Computed values

r2SCANh gives Na2Ba2Ag2Pb3Bi2Te7 [P3m1] a magnetic moment per atom of 0.0 μB/atom. DFT-HSE06 predicts that Y2Mn2O5 [Pnnm] has a magnetic moment per atom of 0.0 μB/atom. r2SCAN+U gives Ti2O3 [Immm] a density ρ of 4.23 g/cm3. As measured, Ti2O3 (R-3c) has a density of 4.585 g/cm³ (X-ray density). r2SCAN+rVV10 predicts that ScP3N6 [P-1] (without spin polarization) has a formation energy per atom of -0.9 eV/atom. DFT-r2SCAN predicts that the (211) facet of full-Heusler ScPt2Sn has an E_surf of 1.1 J/m². r2SCANh gives Rb3Au3Bi2 [R-3m] a formation energy per atom of -0.5 eV/atom. DFT-r2SCAN gives LaGa3O3 [P1] a formation energy per atom of -2.1 eV/atom. DFT-r2SCAN predicts that CrNiC [Pc] has a density ρ of 7.05 g/cm3, a ΔE vs. competing phases of 73 meV atom⁻¹, an atomization energy per atom of 5.18 eV/atom and a D(EF) of 0.62 per eV per atom. DFT-r2SCAN predicts that W2ReSi [P42/mmc] has a bulk modulus K of 309 GPa. DFT-r2SCAN gives Y2Mn3Ge [R-3m] a formation energy per atom of -0.3 eV/atom. DFT-HSE06 gives Sc(IO3)(SeO4) [P3] a computed E_gap of 5.8 eV. r2SCAN+rVV10 predicts that NbP2Se7 [Cccm] (without spin polarization) has a formation energy per atom of -0.3 eV/atom. r2SCAN+rVV10 gives ScTaO3S [P-1] a volume per atom of 13 Å3/atom. r2SCAN+rVV10 gives ScGe2As4 [P-3m1] a formation energy per atom of -0.3 eV/atom. DFT-r2SCAN predicts that Cu2HfO4 [P21/c] has a max. atomic moment of 0.59 μ_B, a magnetization of 0.00 T and a FM stabilisation energy against the most favourable competing order of -76 meV per magnetic atom. r2SCAN+U+rVV10 gives K2ScAlV8Si15O46 [P1] a volume per atom of 17 Å3/atom. r2SCAN+rVV10 predicts that InBS3 [P21/c] has a volume per atom of 21 Å3/atom. r2SCAN+U predicts that Sr2MnTc3O9 [Pnma] has a bulk modulus K of 190 GPa. r2SCAN+rVV10 predicts that the (001) facet of CsIBr2 [Pnma] has an E_surf of 0.2 J/m². r2SCAN+U predicts that YCoMnF7 [P212121] has a max. atomic moment of 4.22 μ_B and a FM stabilisation energy against the most favourable competing order of -11.6 meV per magnetic atom. r2SCAN+rVV10 predicts that the (110) facet of Mo2MnB2 [P4/mbm] has an E_surf of 3.7 J/m². r2SCAN+U gives Cu2Co3O4 [Pc] a density ρ of 5.69 g/cm3 and a ΔE vs. competing phases of 41 meV atom⁻¹. r2SCAN+U predicts that Cu2O(SeO4) [C2/m] has a volume per atom of 13 Å3/atom. r2SCAN+rVV10 predicts that LiHg2InS4 [I-42m] has a shear modulus of elasticity of 15 GPa and a modulus of elasticity in tension of 40 GPa. DFT-HSE06 predicts that MgBeTe2 [Pna21] has a computed minimum direct band gap of 3.26 eV. DFT-r2SCAN gives the (100) surface of theta-Al2O3 [C2/m] an E_surf of 0.8 J/m². In experiments on Al2O3 (phase not stated), the mean surface energy is 0.905 J/m² (polycrystal). DD-r2SCANH with spin-orbit coupling gives Ag3VO4 [Pnma] an Eg^dir − Eg (DD-r2SCANH) of 0.07 eV. r2SCAN+rVV10 predicts that YCu5S4 [P2/c] has a volume per atom of 17 Å3/atom. DFT-r2SCAN predicts that HfAgSn2 [C2] has a computed E_gap of 0.0 eV. r2SCAN+rVV10 predicts that TiF4 [Fdd2] has a formation energy per atom of -3.6 eV/atom. In experiments on TiF4 (amorphous), the formation enthalpy is -1649.3 kJ/mol (298 K). DFT-r2SCAN gives SmRu2Si2 [I4/mmm] (without spin polarization) a formation energy per atom of -1.0 eV/atom. DFT-r2SCAN gives Cs2KMnH6 [I4/mmm] a max. atomic moment of 2.98 μ_B, a magnetization of 0.25 T, an abs((N_↑ − N_↓)/(N_↑ + N_↓)) at EF of 100 % and a FM stabilisation energy against the most favourable competing order of 18 meV per magnetic atom.